Crystal  Space group  Case  Functional  Remark  Result
Al(N(CH3)2) adsorbed on Al/Co-terminated CoAl(110) precovered with 14.3 Al per nm²  -  0.91 nm² cell  rev-vdW-DF2  this method missed its lab check on clean surfaces  formation energy (against Al(s), CH4(g), NH3(g) and H2(g)) 0.60 eV; change in adsorption energy from the clean surface (positive if weaker) 0.60 eV
a single In adatom at a B step (with a triangular microfacet) of Au(111)  -  -  r²SCAN+rVV10  -  energy at the step's foot relative to the terrace -0.469 eV
zinc orthostannate (Zn2SnO4)  P4122  Pd_i, in the growth that favours it most, with chemical potentials relative to the elements of 0 eV for Pd  r²SCAN with HSE06 band edges  a lower state may be missing; not checked against measurements  formation energy with Fermi level at valence band top (charge +2) -0.65 eV; formation energy with Fermi level at valence band top (charge +1) 1.34 eV; formation energy with Fermi level at valence band top (charge 0) 3.79 eV; formation energy with Fermi level in mid gap 2.63 eV
amorphous GeSe2 network  -  reaction Ge-Se + HF → Ge-F + H-Se of one molecule with one Ge-Se bond, at one 2.4 Å bond picked for a low product, with the attacked Ge bonded to 4 Se, and the leaving Se to 2 Ge at an angle of 79° to the bond  PBE0-D3(BJ) on r²SCAN+rVV10 geometries  a learned potential made the glass  theoretical gap of the cell at Γ (before the molecule comes) 2.39 eV; theoretical gap of the cell at Γ (with the molecule beside it, before it reacts) 2.39 eV; theoretical gap of the cell at Γ (in the product) 2.39 eV